[HISS] orthorhombic Mg-Hf-Ti-Ag compound Mg₃HfTi₂Ag₆ [Cmmm], +2% uniaxial strain along [100], other dimensions held: calculated band gap = 0.00 eV
[PBEsol] orthorhombic Ir-Cu-Al compound IrCuAl₂ [Cmme], -0.8% uniaxial strain along [010]: calculated band gap = 0.00 eV
[r2SCAN] monoclinic yttrium bismuth copper telluride YBiCu₂Te₄ [P2/m]: density = 6.700 g/cm³, mean distance to the nearest neighbour = 2.740 Å, lattice constant a = 7.095 Å, lattice constant b = 4.389 Å, lattice constant c = 7.463 Å, β of the conventional cell = 94.14 °
[r2SCAN] Nb3Pt4 [I4/mmm]: formation energy = -0.67 eV/atom
[HSE06] Ba2LaIrO6 [C2/m]: net magnetic moment = 0.20 μB/atom
[vdW-DF2] tetragonal GeCO₄ [I4̄]: mean electron effective mass = 0.65 m_e
[r2SCAN] trigonal Pt-In compound Pt₂In₃ [P3̄m1], -1.5% uniaxial strain along [0001]: volume = 20.1 Å³/atom
[PET-OMat-S (machine-learned potential)] orthorhombic vanadium cadmium carbide V₅CdC₂ [Immm]: lowest optical phonon at the zone centre (negative if imaginary) = 111.0 cm⁻¹